{"formula": "MgTi₂Nb", "sg": "No. 123", "xc": "LDA", "density of states within about 0.2 eV of the Fermi level [states/eV per atom]": 1.299, "mean Fermi velocity [10⁵ m/s]": 2.604}
{"formula": "YAgCu (110)", "sg": "No. 107", "case": "12.5 Å thick film", "xc": "r²SCAN", "density of states within about 0.2 eV of the Fermi level [states/eV per atom]": 0.548}